Calculations on K11In6Bi9 (space group P-1) with r²SCAN+rVV10 yield a centroid of the occupied Bi 6s PDOS (E<sub>VBM</sub> = 0) of -10.33 eV, a per-atom electron population of the occupied Bi(6p) states of 3.9 and a centroid of the occupied Bi 6p PDOS (E<sub>VBM</sub> = 0) of -1.52 eV.